Simulation summary

Sn diffusion along the coincidence interface of Cu(111) with Ta-terminated trigonal Ta2N(0001), matched at 13:9 surface cells, rotated by 13.9°, Ta2N strained by -1.2% and -1.2% | RPBE (remark: the same calculation in r2SCAN missed its lab check; an idealized interface) | energy of the substitutional Sn above the most stable state of Sn there 0.00 eV | energy of the pair of substitutional Sn and a vacancy on Cu sites above the most stable state of Sn there 0.30 eV